reaction Ru(dmbd)(CO)3* + O* → Ru(CO)3* + CH3C(CH2)C(CH2)(CH3)O* on Ru(10-11), dmbd: 2,3-dimethylbutadiene by harmonic transition-state theory on RPBE//rev-vdW-DF2 (remark: a ligand is bound by another atom than usual; a much lower path may exist) → log10 of the reverse rate constant in s⁻¹ at 300 °C, per site at unit coverages 4.1
aqueous-phase scission of the silicon–oxygen bond in SiF3-OSi(OH)F2 (a molecular model for SiO2) by the F⁻ ion, 3 further explicit waters, etchant at 1 mol/L, associative path by ωB97M-V/SMD//B3LYP-D4 (remark: this method missed its lab check) → gas-phase electronic energy component of the Gibbs free energy of activation at 25 °C 124.0 kJ/mol, continuum solvation term of the activation Gibbs energy ΔG‡ at 25 °C -93.1 kJ/mol, ZPE part of the Gibbs barrier (25 °C) 1.0 kJ/mol, thermal contribution to the activation enthalpy (excluding zero-point energy) at 25 °C -3.5 kJ/mol, entropic contribution (−TΔS‡) to the Gibbs free energy of activation at 25 °C 10.6 kJ/mol
PCl3 adsorbed on α-cristobalite SiO2(101) with 2.4 OSiMe3 and 2.4 OH per nm², coverage 0.61 per nm², intact by r²SCAN+rVV10 (remark: distant slab atoms move, so it may depend on the cell's size; one of several forms of this termination) → minimum nonbonded P(ads)···H(surf) distance 2.70 angstrom, largest change in phosphorus-chlorine bond length on adsorption 0.008 angstrom
aqueous [Ga(C2H3N3)(OH)(H2O)4]²⁺, octahedral, singlet, ligand bound by 1 ring N, protonated at ring N; ligand, in any protonation state: 1,2,4-triazole by B3LYP-D4/C-PCM with 12 explicit outer waters → d_av(Ga–N_ring) 2.057 angstrom, ⟨r(Ga–O_OH)⟩ 1.875 angstrom, ⟨r(Ga–OH2)⟩ 2.055 angstrom, n_HB donated to outer-shell waters 9, H-bond count with outer waters (solute as acceptor) 3